Simulation summary

Compound; Space group; System; Theory; Remark; Result; experiment
ordered Al1.5Ga0.5O3; R3; -; PBEsol; -; enthalpy of formation -2.80 eV atom⁻¹; -
CoPtNi; P3m1; (11-20) surface, 6.6 Å film; PBEsol; -; "avg. NN distance rNN 2.397 Å; film thickness measured between the outermost atomic centers 5.303 Å; shortest nearest-neighbor distance 2.316 Å"; -
Ge2Sb2Te5; Cm; (010) surface, 9.2 Å film; PBE; -; E_surf 0.18 J m⁻²; -
MnNiP; P-62m; As substituting for P (next to 6 Mn and 3 Ni), 1 in 9; PBE; -; "electronic DOS in a window of about ±0.4 eV centered on the Fermi energy 0.637 states/eV per atom; degree of spin polarisation around EF -48.51 %; net spin magnetic moment per cell 20.38 Bohr magnetons; largest local spin magnetic moment μ_spin 2.372 Bohr magnetons"; -
ordered YCI0.5Br0.5; Cm; -; PBE+D3(BJ); -; electronic DOS in a window of about ±0.2 eV centered on the Fermi energy 0.282 states/eV per atom; -
L12 AlFe3(111) surface; Pm-3m; t_film = 8.3 Å; LDA; doubtful: it includes the strain energy of another functional's geometry; E_surf 2.49 J m⁻²; -
Ni3Al4(001) surface; C2/m; t_film = 4.5 Å; PBEsol; -; "avg. NN distance rNN 2.376 Å; film thickness measured between the outermost atomic centers 2.860 Å; shortest nearest-neighbor distance 2.367 Å"; -
perovskite MgCNi3; -; B replacing C (B_C), 1 of 8 replaced; r2SCAN; doubtful: it includes the strain energy of another functional's geometry; substitutional energy -0.45 eV; -
Ag3CuI4; P-43m; -; PBE; -; bulk modulus B0 29 GPa; -
ferroelectric LiNbO3; -; -; PBE; -; "elastic tensor component C44 45.43 GPa; νH 0.274; isotropic aggregate VP 6.256 km s⁻¹; vt (polycrystal) 3.490 km s⁻¹; Debye temperature derived from elastic moduli 521.8 K"; C44 = 60 GPa (single crystal), Poisson's ratio = 0.25, longitudinal speed of sound = 7340 m/s (single crystal, along transducer thickness), transverse speed of sound = 3600 m/s (single crystal, quasi-shear wave, about 5 deg from Z axis in Y-Z plane), Debye temperature = 583 K (4 to 10 K, calorimetric, niobium-rich crystal, heat capacity)
Sn2GeSeTe2(11-20) surface; P3m1; t_film = 4.3 Å; PBEsol; -; EA 3.88 eV; -
defect chalcopyrite ZnGa2Te4; I-4; -; r2SCAN+rVV10; -; calculated electronic band gap 1.44 eV; band gap = 1.35 eV (defect chalcopyrite, 298 K, structure uncertain)